Simulation summary

Task: estimate the r²SCAN shifted to the HSE06 gap result for K2BaPa2O7 [I4/mmm].
Answer: zero-frequency electronic refractive index 1.85, ion-clamped dielectric constant 3.42, real refractive index (589 nm) 1.88, Δn (long-wavelength limit) 0.045, birefringence at 589 nm 0.046 and Abbe no. 40